tetragonal Al4C2SeS (I-4)
functional: r2SCAN
remark: signs depend on the cell's orientation
e14 component of the piezoelectric stress tensor: 0.08 C/m²
e15 component of the piezoelectric stress tensor: -0.02 C/m²
e31 component of the piezoelectric stress tensor: -0.04 C/m²
e36 component of the piezoelectric stress tensor: 0.20 C/m²

tetragonal BaSi2P2 (P4_2mc)
functional: r2SCAN
remark: signs depend on the cell's orientation
e15 component of the piezoelectric stress tensor: -0.05 C/m²
e31 component of the piezoelectric stress tensor: -0.01 C/m²
e33 component of the piezoelectric stress tensor: -0.03 C/m²

rhombohedral Ta3Sb(PO4)6 (R3)
functional: r2SCAN
Ta phonon band center: 186 1/cm
Sb phonon band center: 134 1/cm
P phonon band center: 648 1/cm
O phonon band center: 506 1/cm

C10H8MnO6 (C2/c)
functional: r2SCAN+rVV10
Mn phonon band center: 182 1/cm
H phonon band center: 1670 1/cm
C phonon band center: 874 1/cm
O phonon band center: 525 1/cm

xilingolite (Pb3Bi2S6), T/K = 300
functional: r2SCAN+rVV10
force from third-order IFCs as % of that from second-order IFCs at classical thermal displacements: 22
four-phonon scattering as a percentage of all scattering of heat-carrying phonons: 15
percentage of lattice thermal conductivity from wave-like tunnelling: 42

monoclinic Sr2LaPtO6 (P2_1/c)
functional: r2SCAN
u_rms(Pt) along a at 298 K: 0.059 Å
root-mean-square displacement of platinum atoms along b at 298 K: 0.058 Å
rms displacement of Pt along c at 298 K: 0.059 Å
u_rms(O) along a at 298 K: 0.100 Å
root-mean-square displacement of oxygen atoms along b at 298 K: 0.099 Å
rms displacement of O along c at 298 K: 0.103 Å

Co(BF4)F (C2/c)
functional: r2SCAN+U
calculated Eg (direct): 3.74 eV

Bi2FePd3O8 (P-1)
functional: r2SCAN+U
remark: may be too low, without LO-TO splitting
maximum phonon frequency: 651 1/cm

monoclinic Sr6NiRu2O12 (C2/m)
functional: r2SCAN+U and HSE06
maximum polar LO phonon wavenumber: 790 1/cm

monoclinic LaAs2 (lanthanum diarsenide) (P2_1/c)
functional: r2SCAN+rVV10
square root of the per-axis mean-square displacement (MSD) of La at 298 K: 0.080 Å
square root of the per-axis mean-square displacement (MSD) of As at 298 K: 0.089 Å

monoclinic NiPSe3 (nickel phosphorus triselenide) (C2/m)
functional: r2SCAN+rVV10
magnetic moment: 0.0 μ_B/atom

MgHg3Se4 (I-42m)
functional: r2SCAN+rVV10
ΔEf: -0.5 eV/atom